Mg2SnGeO6 (C2/m) was studied in HSE06 hybrid DFT, where its average bond length from Ge to its 6 closest atoms equals 1.921 angstrom and its average bond length from Sn to its 6 closest atoms equals 2.056 angstrom. Within r²SCAN+D3(BJ), monoclinic Br6GeSc6Si2 (C2/m, #12) is found to have an average bond length from Ge to its 6 closest atoms of 2.690 angstrom and an average bond length from Si to its 6 closest atoms of 2.680 angstrom. Sn4ZrGeS12 (C2/m) was studied in rev-vdW-DF2, where its average bond length from Ge to its 6 closest atoms equals 2.489 angstrom and its average bond length from Zr to its 6 closest atoms equals 2.576 angstrom.